Calculated properties

r2SCAN predicts that the (11-20) surface of Hf5Sn3 in P63/mcm has a WF of 4.58 eV.
r²SCAN+rVV10 predicts that the (1 1 2) surface of Cu2 Hg1 S2 Sn1 Te2 in P1, triclinic (remark: may be polar) has a surface energy per unit area of 0.49 J m-2.
r2SCAN predicts that the (1 1 -1) surface of barium lanthanum oxide (Ba3LaO4) in C2/m, monoclinic has a WF of 2.27 eV.
DD-r²SCANH with spin-orbit coupling gives Ag2 Cd1 Si1 Te4 in I-4, tetragonal a calculated E_gap of 1.37 eV.